r²SCAN gives a Sc₃BiS₆(2 0 1̄) slab (P2₁/m, #11) an adsorption energy of whole H2 in r2SCAN of -0.13 eV.
r²SCAN predicts that a Zn₁₂Sm(1 0 1) slab (I4/mmm, #139) has an adsorption energy of whole H2 in r2SCAN of -0.23 eV.
r²SCAN predicts that a Co₅Fe₂(4 0 1) slab (C2/m, #12) has an adsorption energy of whole H2 in r2SCAN of -0.21 eV.
r²SCAN predicts that the (100) surface of LaTmO3 (Pnma) has an adsorption energy of whole H2 in r2SCAN of -0.16 eV.
r²SCAN predicts that a Sc₅AsSe₄(1 0 0) slab (Immm, #71) has an adsorption energy of whole H2 in r2SCAN of -0.28 eV.
r²SCAN gives an ordered AgAlTe₀.₅Se₁.₅(1 0 1) slab (C2, #5) an adsorption energy of whole H2 in r2SCAN of -0.05 eV.
r²SCAN predicts that a Sc₄SbTe₃(1 0 0) slab (I4/mmm, #139) has an adsorption energy of whole H2 in r2SCAN of -0.21 eV.
r²SCAN gives a Ga₃IrTi₂(0001) slab (P6₃/mmc, #194) an adsorption energy of whole H2 in r2SCAN of -0.19 eV.